DFT results

## a-SiO₂ (4.1 OH/nm²), reaction O-H* + Ta(NMe2)5 → O-Ta(NMe2)4* + HNMe2 (Ta(NMe2)5 = pentakis(dimethylamido)tantalum) at a full inhibitor layer of bis(dimethylamino)dimethylsilane (bound by SiMe2(NMe2)2 + H* → SiC4H12N* + C2H7N; 2.1 per nm²), 1.45 nm² supercell, gas pressure 10 Pa
transition-state theory on rev-vdW-DF2//r2SCAN+rVV10 results
remark: not checked against measurements; an unconfirmed saddle; one patch of a glass that a learned potential made; the slab has a lower form; with estimated vibrations
log10 of the net rate per site in s⁻¹ at 150 °C, ignoring competing reactions: -15.8
log10 of the net rate per site in s⁻¹ at 250 °C, ignoring competing reactions: -13.9
log10 of the net rate per site in s⁻¹ at 350 °C, ignoring competing reactions: -12.6

## amorphous oxide with a metal composition of In:Ga:Zn = 1:3:6, Zn atom (bonded to 4 O; 2.97 Å from the defect) at an O vacancy holding two H (charge +2; as one H on metal and a hydroxyl; the missing O was bonded to 1 In, 1 Ga and 2 Zn; nearest metals Ga at 1.9 Å, Zn at 2.0 Å, Zn at 2.2 Å, In at 3.1 Å and Ga at 3.5 Å)
DFT (r2SCAN) results
remark: such values missed their lab check; a learned potential made the glass; the sign means little, as η is near 1
⁶⁷Zn NMR quadrupolar coupling parameter C_Q: 27.5 MHz
asymmetry ηQ of the quadrupole coupling tensor: 0.95

## gas-phase dissociative ionization e⁻ + ZrCl3(OiPr) → ZrCl3⁺ + OiPr + 2 e⁻
PBE0-D3(BJ)//ωB97X-D3(BJ) results
remark: not checked against measurements
thermochemical onset at 0 K: 12.77 eV

## gaseous SnH3(NH2), name: amidotrihydridotin
PBE0-D3(BJ)//ωB97X-D3(BJ) results
remark: not checked against measurements; the ion is at best metastable
adiabatic electron affinity EA_ad: -0.23 eV
negative-ion vertical detachment energy: 0.96 eV